Benchmark for Chevrel-phase YMo6S8

Lattice constant c. Calculations give 11.32 Å with r²SCAN. Measurements give 11.25 Å (rhombohedral, hexagonal axes).

Lattice constant a. Calculations give 9.141 Å with r²SCAN. Measurements give 9.08 Å (rhombohedral, hexagonal axes).

Band gap. Calculations give 0.00 eV with r²SCAN. In the lab it is 0 eV (a metal, no gap).